[SCAN] SbNbCl4I4 [Pmmm] (remark: doubtful: the cells may differ in a second way, such as a distortion that only some of them made, so their differences needn't come from the stated change): density of states within about 0.4 eV of the Fermi level = 0.254 states/eV per atom
[WC] Hf5P5O2 [C2/m]: density of states within about 0.4 eV of the Fermi level = 0.208 states/eV per atom
[DFT (PBE)] NiCo2RuSi8 [Cm]: density of states within about 0.4 eV of the Fermi level = 0.364 states/eV per atom
[SCAN] spinel Co2NiS4: density of states within about 0.4 eV of the Fermi level = 0.483 states/eV per atom